Simulation summary

Calculations on Au₃IrOF₄ (space group C2) with r2SCAN yield a magnetic moment of 0.0 μB per atom.
Calculations on BiPO₄(141̄) (space group C2/c) with r2SCAN (remark: perhaps lowered by a distortion) yield a surface energy of 0.6 J/m².
Calculations on Bi₃NbO₅ (space group P1̄) with r2SCAN+rVV10 yield a volume of 18 Å³ per atom.
With r2SCAN+rVV10, we obtain for Hf₂S₅ (space group C2/m) a formation energy of -1.6 eV per atom.
With r2SCAN, we obtain for SrZr₂O₅ (space group Cmcm) a formation energy of -3.5 eV per atom.
With r2SCANh, we obtain for SrAg2O2 (space group I41/amd) a calculated band gap of 2.5 eV.
With r2SCAN+U, we obtain for CoPd₂ZrO₆ (space group P2/m) a density of 6.63 g/cm³, an energy above competing phases of 111 meV/atom and a states at Fermi level of 0.21 per eV per atom.
With r2SCAN+U, we obtain for CaMn₃V₄O₁₂ (space group C2/m) a shear modulus of 103 GPa and a Young's modulus of 265 GPa.
With r2SCAN+U, we obtain for Zn3Mn5O8 (space group Pmc21) a shear modulus of 30 GPa and a Young's modulus of 84 GPa.
With r2SCAN, we obtain for rutile RuO₂(100) a work function of 5.9 eV. In the lab, RuO2 (P42/mnm) shows a work function of 4.9 eV.
Calculations on InAlNbTe₅ (space group P1) with r2SCAN+rVV10 yield a calculated band gap of 0.0 eV.
With r2SCAN, we obtain for the (101) surface of Ba2Sb2Te5 (space group P21) (remark: may be polar) a surface energy of 0.3 J/m².